First-principles data

According to DD-r²SCAN, N on O's site in monoclinic ZrO2 [P21/c] (on the O site with 3 Zr neighbours at a mean 2.09 Å, net spin 1 μB at charge +2 and 0 μB at charge +1, in a metastable form at charge +1) (remark: it has rearranged away from the named sites; one charge is never the lowest (negative U); the host also self-traps holes; such barriers missed their lab check, and real ones can be far lower) has a hole capture barrier from Marcus theory (initial charge state +1) of 0.18 eV.

According to DD-r²SCAN, S on Si's site next to Se on Si's site in diamond cubic Si [Fd-3m] (net spin 0 μB at charge +2 and 1 μB at charge +1) (remark: such barriers missed their lab check, and real ones can be far lower) has an E<sub>b</sub> (Marcus), electron capture, q = +2 of 1.80 eV.

According to HISS, substitutional Co on the Ti site (Co<sub>Ti</sub>) in tetragonal strontium titanium trioxide (net magnetization 2 μB (q = +1), 1 μB (q = 0)) (remark: the same atoms are lower as another defect; the spin is unsure; depends on the cell's size; may include a distortion of the host itself; such barriers missed their lab check, and real ones can be far lower) has an E<sub>b</sub> (Marcus), electron capture, q = +1 of 1.93 eV, a classical barrier to hole trapping by the defect in charge state 0, from configuration-coordinate curves of 0.06 eV and a hole capture barrier from Marcus theory (initial charge state 0) of 0.06 eV.

According to HSE06, Nb on Ga's site in zinc-blende GaP [F-43m] (net spin 2 μB at charge 0 and 1 μB at charge -1) (remark: the spin is unsure; such barriers missed their lab check, and real ones can be far lower) has an E<sub>b</sub> (Marcus), electron capture, q = 0 of 0.00 eV.

At the DD-r²SCAN level, a vacancy of Ga next to interstitial H in beta-Ga2O3 [C2/m] (on the Ga site with 4 O neighbours at a mean 1.84 Å, net spin 1 μB at charge +1 and 2 μB at charge 0, in a metastable form at charge +1) (remark: may be a broken-symmetry spin state; one charge is never the lowest (negative U); the spin is unsure; the carrier's state changes on the way, so the curve is extrapolated; such barriers missed their lab check, and real ones can be far lower) shows an E<sub>b</sub> (Marcus), electron capture, q = +1 of 1.03 eV.